Computed values

Task: estimate the MACE-MPA-0 (machine-learned potential) result for Mg8Ga in I4/mmm, tetragonal.
Answer: elastic constant C44 21.52 GPa, Poisson's ratio (Hill average) 0.319, longitudinal speed of sound in a polycrystal 5.060 km/s, transverse speed of sound in a polycrystal 2.609 km/s and elastic Debye temperature 310.5 K

Task: estimate the HSE06 hybrid DFT result for CdHgS2(110) surface in I-42d, tetragonal (film thickness 6.2 Å).
Answer: electron affinity 4.1 eV

Q: What does HISS give for a neutral Mo vacancy (next to 5 S and 1 Te) in a sheet of Mo4S5Se2Te (36-atom cell)?
A: The largest spin moment on one atom is 0.331 μB.

Task: estimate the HSE06 hybrid DFT result for neutral arsenic on the antimony site (site 1 of 4) in Ga8AsSb7 in Amm2, orthorhombic (pure-element reservoirs, 32-atom supercell) (remark: doubtful: it includes the strain energy of another functional's geometry).
Answer: defect formation energy -0.2 eV